Computed values

compound & symmetry & case & method & computed band-gap energy [eV] \\
\hline
rhombohedral ordered Zr$_{0.25}$Ti$_{0.75}$S$_2$ & R-3m & P = 6 GPa & DFT-PBEsol & 0.00 \\